DFT results

[r2SCAN] Cd4TeS3 (I-42m): net magnetic moment μ = 0.00 μB per atom
[r2SCAN] Zr3InC2 (P63/mmc): volume = 16.6 Å³/atom
[r2SCAN+rVV10] Fm-3m Co2MnSi(111) on I4/mmm In(101): interface separation energy = 2.90 J/m2, minimum interfacial distance = 2.44 angstrom, contact potential = -0.275 eV
[r2SCAN+rVV10 with HSE06 band edges] HfSe2/MoSeS bilayer: conduction-band offset (HfSe2 minus MoSeS) = -0.389 eV
[HSE06 + SOC] In0.9375Al0.0625As0.1875Sb0.8125/InxGa1−xSb (x = 0.625) heterostructure, strained to InSb (001) (remark: a layer has next to no gap): conduction-band offset (In0.625Ga0.375Sb minus In0.9375Al0.0625As0.1875Sb0.8125) = 0.0607 eV, valence-band offset (In0.9375Al0.0625As0.1875Sb0.8125 minus In0.625Ga0.375Sb) = -0.126 eV, computed E_g(In0.9375Al0.0625As0.1875Sb0.8125) = -0.0700 eV, computed E_g(In0.625Ga0.375Sb) = -0.135 eV
[r2SCAN+rVV10] CaTiO3(001) covered by BaSiN2(010): interface separation energy = 0.570 J/m2, minimum interfacial distance = 2.76 angstrom, interface dipole = -2.00 eV
[r2SCAN+rVV10] SrAgP(0001) covered by hexagonal Co(0001): minimum interfacial distance = 2.23 angstrom, interface dipole = 0.465 eV
[r2SCAN+rVV10 with HSE06 band edges] MoO3(100) grown on Ag3AsSe3(11-20): valence-band offset (MoO3 minus Ag3AsSe3) = -3.19 eV, conduction-band offset (MoO3 minus Ag3AsSe3) = -1.34 eV
[r2SCAN with HSE06 band edges] Ni2Si on Ge(001): φ_Bn = 0.634 eV, φ_Bp = 0.0185 eV
[r2SCAN] In2MgY (I-42m): net magnetic moment μ = 0.00 μB per atom
[a dielectric-dependent hybrid + SOC] β-Al0.5In0.25Ga1.25O3/β-(AlxGa1−x)2O3 (x = 0.125) heterostructure, strained to β-Al0.25Ga1.75O3 (010): conduction-band offset (β-Al0.25Ga1.75O3 minus β-Al0.5In0.25Ga1.25O3) = 0.0171 eV, computed E_g(β-Al0.5In0.25Ga1.25O3) = 5.19 eV, computed E_g(β-Al0.25Ga1.75O3) = 5.31 eV
[r2SCAN+rVV10 with HSE06 band edges] In2O3(01−12) (corundum structure)/Cr(110) interface: φ_Bn = -0.745 eV